compound  symmetry  theory  density [g/cm³]  energy above competing phases [meV/atom]  cohesive energy [eV/atom]  states at Fermi level [per eV per atom]
manganese indium tin selenide MnIn31Sn16Se16  No. 3  r²SCAN+rVV10  5.45  69  3.15  0.00